First-principles data

[r²SCAN] tetragonal BaAgCuGeSe₄ (I4̄): electron effective mass m* = 0.18 mₑ
[r²SCAN] orthorhombic Rb₄ZnSbCl₃ (Pmn2₁): electron effective mass m* = 0.29 mₑ
[r²SCAN+rVV10] orthorhombic chromium(II) chloride (CrCl₂) (Pnnm): electron effective mass m* = 3.93 mₑ
[r²SCAN] cubic La₂MgGeO₆ (Fm3̄m): electron effective mass m* = 0.66 mₑ
[HSE06 with spin-orbit coupling where it matters] trigonal MgGe₂As₂S₂ (P3̄m1): electron effective mass m* = 0.31 mₑ
[r²SCAN] monoclinic GaSn₂TaO₈ (P2): electron effective mass m* = 0.35 mₑ
[r²SCAN+rVV10] monoclinic Ga₃Al₂SbAs₄ (Cm): electron effective mass m* = 0.20 mₑ
[r²SCAN] trigonal Tl₂SnP₂S₆ (P3̄): electron effective mass m* = 0.42 mₑ
[r²SCAN] rhombohedral Ba₇HfSn₆O₂₁ (R3̄): electron effective mass m* = 0.27 mₑ
[r²SCAN] cubic Pb₂La₂O₇ (Fd3̄m): electron effective mass m* = 0.36 mₑ
[r²SCAN] BiBO3 (R-3c): electron effective mass m* = 0.88 mₑ
[r²SCAN+rVV10] double perovskite Cs₂NaBiBr₆: electron effective mass m* = 0.47 mₑ
[HSE06 with spin-orbit coupling where it matters] Ca3AsBr3 (Pm-3m): electron effective mass m* = 0.48 mₑ
[r²SCAN+rVV10] Ba3PbS4 (Pm-3m): electron effective mass m* = 0.26 mₑ
[r²SCAN] tetragonal RaAc₂Sn₂GeO₁₀ (P4/mmm): electron effective mass m* = 0.27 mₑ
[r²SCAN] scheelite strontium tungstate (I4₁/a): electron effective mass m* = 3.11 mₑ
[r²SCAN] monoclinic ditellurium pentoxide (Te₂O₅) (P2₁): electron effective mass m* = 1.15 mₑ
[r²SCAN] BiHgO2I (P4mm): electron effective mass m* = 0.47 mₑ
[r²SCAN] orthorhombic Na₂Ca₃AuSb₃ (Amm2): electron effective mass m* = 0.23 mₑ
[r²SCAN+rVV10] Ruddlesden-Popper Ba₃Zr₂S₇ (I4/mmm): electron effective mass m* = 0.30 mₑ
[r²SCAN+rVV10] CaHgBr4 (C2/m): electron effective mass m* = 0.38 mₑ
[r²SCAN] trigonal Cs₂Tl₂V₂O₇ (P3̄m1): electron effective mass m* = 1.62 mₑ
[r²SCAN] orthorhombic Lu₂FeN₃ (Immm): electron effective mass m* = 0.45 mₑ
[r²SCAN+rVV10] orthorhombic CrSeCl (Pmmn): electron effective mass m* = 0.60 mₑ